DFT results

Formula  Symmetry  System  Theory  Remark  Isotropic ⁷³Ge hyperfine constant [MHz]  Uniaxial part (A∥ − A$_{iso}$)/2 of the Ge-73 hyperfine tensor [MHz]
zinc-blende SiGe  -  nickel atom occupying a silicon lattice site, an ordered alloy, charge -1, spin 1/2, about Cs symmetry, nucleus: Ge with 1 Ni at 2.29 Å and 3 Si at 2.35 to 2.43 Å, 2.29 Å from the atom with the most spin  r²SCAN on HSE06 geometries  not the lowest state that a search found; not HSE06's ground state; the isotropic part lacks core polarization  10.1  1.95
rutile GeO$_{2}$  #136  arsenic atom occupying a germanium lattice site, charge 0, spin 1/2, about D2h symmetry, nucleus: Ge with 6 O at 1.87 to 1.92 Å, 2.9 Å from the atom with the most spin, mean of 2 alike  PBEsol on HSE06 geometries  this charge is never the stable one; the isotropic part lacks core polarization  -29.9  0.04